Compound & Symmetry & Case & Method & Remark & Result \\
\hline
OsAl & Pm-3m, #221 & unsupported (110) film with a thickness of 1.48 nm, made, number of atomic layers: 7, T: 300 K, transport axis: [001] & PBEsol + non-self-consistent spin-orbit coupling on rescaled r2SCAN geometries & not checked against measurements & ballistic conductance per unit width G/W 20.0 G₀/nm; ballistic Landauer conductance per cross-sectional area G/A 1.05 ×10¹⁵ S/m²; ballistic conductance per unit area relative to bulk 0.864; (σ/τ)/(σ/τ)_bulk at equal constant τ 0.600 \\
ZrSi2 & Cmcm, #63 & unsupported (110) film with a thickness of 0.48 nm, made, 8-layer slab, Si-terminated on both sides, outermost Si–Si interlayer spacing 0.37 Å before relaxation, transport along [1-10] at 300 K & RPBE on rescaled r2SCAN geometries & not checked against measurements; partly reconstructed from the ideal cut & ballistic conductance per unit width G/W 1.73 G₀/nm; ballistic Landauer conductance per cross-sectional area G/A 0.278 ×10¹⁵ S/m²; ballistic conductance per unit area relative to bulk 1.20; (σ/τ)/(σ/τ)_bulk at equal constant τ 1.19 \\
Ta2Si & I4/mcm & free-standing 1.17 nm thick (101) film, 18 atomic layers, both faces Ta-terminated and cut 0.34 Å above the next Si layer, 300 K, current along [010] & PBEsol + non-self-consistent spin-orbit coupling on rescaled r2SCAN geometries & not checked against measurements & ballistic conductance per unit width G/W 3.44 G₀/nm; ballistic Landauer conductance per cross-sectional area G/A 0.228 ×10¹⁵ S/m²; ballistic conductance per unit area relative to bulk 0.888; (σ/τ)/(σ/τ)_bulk at equal constant τ 0.383 \\
CuAl2 & I4/mcm, #140 & unsupported (101) film with a thickness of 0.75 nm, made, 12 atomic layers thick, terminated on each side by Al 0.34 Å above the next Cu plane before relaxation, ordered top-side Cl adsorption at 4.3×10¹⁴ atoms/cm², [010] transport at 300 K & r²SCAN & not checked against measurements & ballistic electrical conductance per unit width with a rigid -0.2 eV shift of the Fermi level 5.43 G₀/nm; ballistic electrical conductance per unit width with a rigid -0.1 eV shift of the Fermi level 5.62 G₀/nm; ballistic electrical conductance per unit width with a rigid +0.1 eV shift of the Fermi level 6.28 G₀/nm; ballistic electrical conductance per unit width with a rigid +0.2 eV shift of the Fermi level 5.61 G₀/nm \\